Computed values

MACE-MPA-0 (machine-learned potential) gives trigonal Pb₆O in P3̄1c (biaxial ε_∥ = -2%, (0001) plane) a cell volume per atom of 27.4 Å³/atom.

r²SCAN predicts that orthorhombic YAlO₃ in Pnma (remark: doubtful: it includes the strain energy of another functional's geometry) has a relative energy vs. the Pm3̄m polymorph of -120.8 meV per atom.

GGA-PBE gives tetragonal Nb₄TiN₅ in I4/mmm (remark: doubtful) an average DOS within approximately ±0.2 eV of the Fermi level of 0.459 states/eV per atom.

SevenNet-0 (machine-learned potential) gives rhombohedral WHf₄C₅ in R3̄m a cell volume per atom of 12.1 Å³/atom.

rigid-ion Morse (force field) gives orthorhombic Zr₂TiSiO₈ in Cmm2 a shear modulus (VRH average) of 131.2 GPa, a VRH Young's modulus of 336.1 GPa, a Hill-averaged Poisson ratio of 0.281, a longitudinal sound velocity v_l (polycrystalline) of 9.438 km/s, a transverse sound velocity v_t of the polycrystalline aggregate of 5.208 km/s and an elastic Debye temperature θ_D of 775.6 K.

GGA-PBE gives HfZrNi6 in P-6m2 (+3% uniaxial strain along [11-20], other dimensions held) an average nearest-neighbour interatomic distance of 2.546 angstrom, a shortest center-to-vertex distance in the Ni coordination polyhedron of 2.498 angstrom and a d_max from Ni to its first coordination shell of 2.936 angstrom.

GGA-PBE gives monoclinic ordered Ba₀.₅Sr₀.₅Ga₄ in C2/m (uniaxially strained by +1% along [100]) a lattice parameter a of 11.87 angstrom, a unit cell dimension b of 4.614 angstrom, a c-axis length of 9.028 angstrom, a crystallographic density D_x of 5.701 g/cc, an average nearest-neighbour interatomic distance of 2.806 angstrom and a shortest center-to-vertex distance in the Ba coordination polyhedron of 3.497 angstrom.

GGA-PBE gives trigonal Cd₃Mg₃SSe₅ in P3m1 a shear modulus (VRH average) of 15.54 GPa, a VRH Young's modulus of 41.91 GPa, a C11 of 68.21 GPa, a C12 of 38.05 GPa and a C13 of 32.02 GPa.